Simulation summary

## WSeTe (P63mc, No. 186), two-dimensional crystal, 2-layer
rVV10 results
mean nearest-neighbour distance: 2.645 Å
out-of-plane distance between the outermost atoms: 10.40 Å
average spacing between neighboring layers: 6.869 Å

## Sc2InN3(10-10) surface (P-3m1, No. 164), 8.4 Å slab
r²SCAN results
mean nearest-neighbour distance: 2.085 Å
vertical distance between the film's topmost and bottommost nuclei: 7.251 Å
separation of the closest pair of atoms: 1.997 Å